monoclinic Ti2VTe6 (titanium vanadium telluride) in C2/m by r2SCAN+rVV10 → absolute value of eQV_zz/h at the vanadium nucleus 4.77 MHz, V NQR frequency ν_NQR (highest line) 0.936 MHz
CaAlSiN3 in P21 by r2SCAN → absolute value of eQV_zz/h at the aluminum nucleus 3.49 MHz, Al NQR frequency ν_NQR (highest line) 0.928 MHz, V_zz at the Si nucleus -1.87 ×10²¹ V/m², EFG asymmetry parameter η at the Si site 0.38
β-NbH by r2SCAN → absolute value of eQV_zz/h at the hydrogen nucleus 0.029 MHz, H NQR frequency ν_NQR (highest line) 0.023 MHz
C8H7N3OS in P21/c by r2SCAN+rVV10 → absolute value of eQV_zz/h at the sulfur nucleus 34.7 MHz, S NQR frequency ν_NQR (highest line) 19.9 MHz
ZrTi2Ga5 in I4/mmm by r2SCAN → absolute value of eQV_zz/h at the titanium nucleus 17.7 MHz, Ti NQR frequency ν_NQR (highest line) 3.79 MHz
trigonal TlYMo2O8 (thallium yttrium molybdenum oxide) in P-3m1 by r2SCAN → absolute value of eQV_zz/h at the molybdenum nucleus 0.516 MHz, Mo NQR frequency ν_NQR (highest line) 0.155 MHz
orthorhombic ScCoAl intermetallic in Pnma by r2SCAN → absolute value of eQV_zz/h at the cobalt nucleus 30.5 MHz, Co NQR frequency ν_NQR (highest line) 6.31 MHz, V_zz at the Al nucleus -1.89 ×10²¹ V/m², EFG asymmetry parameter η at the Al site 0.04, absolute value of eQV_zz/h at the aluminum nucleus 6.69 MHz, Al NQR frequency ν_NQR (highest line) 2.01 MHz
monoclinic Ca2Ir2Al intermetallic in C2/c by r2SCAN → absolute value of eQV_zz/h at the aluminum nucleus 12.2 MHz, Al NQR frequency ν_NQR (highest line) 3.41 MHz
Mg2Au5Ga in Pbam by r2SCAN → absolute value of eQV_zz/h at the gallium nucleus 12.0 MHz, Ga NQR frequency ν_NQR (highest line) 6.75 MHz
monoclinic HfZrTiNiPd3As4 in Pm by r2SCAN → absolute value of eQV_zz/h at the zirconium nucleus 20.0 MHz, Zr NQR frequency ν_NQR (highest line) 5.75 MHz, V_zz at the Ti nucleus -2.04 ×10²¹ V/m², EFG asymmetry parameter η at the Ti site 0.39, absolute value of eQV_zz/h at the titanium nucleus 12.2 MHz, Ti NQR frequency ν_NQR (highest line) 2.57 MHz
orthorhombic K2CaZnAs2 (potassium calcium zinc arsenide) in Ibam by r2SCAN+rVV10 → absolute value of eQV_zz/h at the calcium nucleus 3.10 MHz, Ca NQR frequency ν_NQR (highest line) 0.665 MHz, V_zz at the Zn nucleus -1.26 ×10²¹ V/m², EFG asymmetry parameter η at the Zn site 0.72, absolute value of eQV_zz/h at the zinc nucleus 3.71 MHz, Zn NQR frequency ν_NQR (highest line) 1.03 MHz
monoclinic K2ZrBr2Cl4 in C2/m by r2SCAN+rVV10 → absolute value of eQV_zz/h at the zirconium nucleus 15.8 MHz, Zr NQR frequency ν_NQR (highest line) 4.70 MHz, V_zz at the Br nucleus 10.6 ×10²¹ V/m², EFG asymmetry parameter η at the Br site 0.14, absolute value of eQV_zz/h at the bromine nucleus 79.3 MHz, Br NQR frequency ν_NQR (highest line) 39.8 MHz